formula & method & remark & result \\
\hline
single ruthenium adatom on Mo(110) whose surface layer is a quarter Sb & transition-state theory on RPBE with r2SCAN+rVV10's prefactor & not checked against measurements; the adatom is partly embedded, or the surface buckles under it; the added element's arrangement is assumed; the prefactor is assumed, and may be tenfold off & exchange rate per path with a surface atom at 25 °C 1.3e+08 s⁻¹; exchange rate per path with a surface atom at 100 °C 8.8e+08 s⁻¹; exchange rate per path with a surface atom at 250 °C 8e+09 s⁻¹; exchange rate per path with a surface atom at 400 °C 2.7e+10 s⁻¹ \\
a single Mo adatom on Ti(0001) under 1.5% of biaxial tension & transition-state theory on RPBE with PBEsol's prefactor & not checked against measurements; functionals disagree on its spin; the prefactor is assumed, and may be tenfold off & exchange rate per path with a surface atom at 25 °C 0.50 s⁻¹; exchange rate per path with a surface atom at 100 °C 170 s⁻¹; exchange rate per path with a surface atom at 250 °C 130000 s⁻¹; exchange rate per path with a surface atom at 400 °C 5.1e+06 s⁻¹ \\
Mo/Ir(110) (single adatom) & transition-state theory on RPBE with PBEsol's prefactor & the same calculation in r2SCAN+rVV10 missed its lab check on barriers; the prefactor is assumed, and may be tenfold off & exchange rate per path with a surface atom at 25 °C 0.032 s⁻¹; exchange rate per path with a surface atom at 100 °C 18 s⁻¹; exchange rate per path with a surface atom at 250 °C 26000 s⁻¹; exchange rate per path with a surface atom at 400 °C 1.4e+06 s⁻¹ \\
single ruthenium adatom on Cu(100) whose surface layer is a quarter Mg & transition-state theory on PBEsol with r2SCAN+rVV10's prefactor & not checked against measurements; the adatom is metastable, as it's lower once it enters or rearranges the surface; the added element's arrangement is assumed; the prefactor is assumed, and may be tenfold off; only a scale, as the barrier is under 3 kT & exchange rate per path with a surface atom at 250 °C 4.1e+11 s⁻¹; exchange rate per path with a surface atom at 400 °C 7e+11 s⁻¹ \\
single Co adatom on a single pseudomorphic layer of Cu on Ru(0001) & transition-state theory on RPBE with r2SCAN+rVV10's prefactor & not checked against measurements; the added element's arrangement is assumed; the prefactor is assumed, and may be tenfold off & exchange rate per path with a surface atom at 25 °C 120000 s⁻¹; exchange rate per path with a surface atom at 100 °C 3.5e+06 s⁻¹; exchange rate per path with a surface atom at 250 °C 1.7e+08 s⁻¹; exchange rate per path with a surface atom at 400 °C 1.4e+09 s⁻¹ \\
single ruthenium adatom on W(110) whose surface layer is a quarter Ga & transition-state theory on r2SCAN+rVV10 & not checked against measurements; the added element's arrangement is assumed; the prefactor is assumed, and may be tenfold off & exchange rate per path with a surface atom at 25 °C 0.00016 s⁻¹; exchange rate per path with a surface atom at 100 °C 0.26 s⁻¹; exchange rate per path with a surface atom at 250 °C 1200 s⁻¹; exchange rate per path with a surface atom at 400 °C 130000 s⁻¹ \\
lone Al adatom on an Ta-doped Al(111) surface (1/4 of top-layer sites substituted) & transition-state theory on RPBE with r2SCAN+rVV10's prefactor & not checked against measurements; the added element's arrangement is assumed; the prefactor is assumed, and may be tenfold off & exchange rate per path with a surface atom at 25 °C 580000 s⁻¹; exchange rate per path with a surface atom at 100 °C 1.2e+07 s⁻¹; exchange rate per path with a surface atom at 250 °C 3.6e+08 s⁻¹; exchange rate per path with a surface atom at 400 °C 2.5e+09 s⁻¹ \\
lone Rh adatom on an Ag-doped Rh(111) surface (1/4 of top-layer sites substituted) & transition-state theory on PBEsol & not checked against measurements; functionals disagree on its spin; the added element's arrangement is assumed; the prefactor is assumed, and may be tenfold off & exchange rate per path with a surface atom at 25 °C 5.4e-14 s⁻¹; exchange rate per path with a surface atom at 100 °C 7.7e-09 s⁻¹; exchange rate per path with a surface atom at 250 °C 0.0057 s⁻¹; exchange rate per path with a surface atom at 400 °C 10 s⁻¹ \\
lone Co adatom on an Bi-doped Co(0001) surface (1/4 of top-layer sites substituted) & transition-state theory on r2SCAN+rVV10 with RPBE's prefactor & not checked against measurements; the adatom is metastable, as it's lower once it enters or rearranges the surface; the added element's arrangement is assumed; the prefactor is assumed, and may be tenfold off & exchange rate per path with a surface atom at 25 °C 280 s⁻¹; exchange rate per path with a surface atom at 100 °C 28000 s⁻¹; exchange rate per path with a surface atom at 250 °C 5.3e+06 s⁻¹; exchange rate per path with a surface atom at 400 °C 9.7e+07 s⁻¹ \\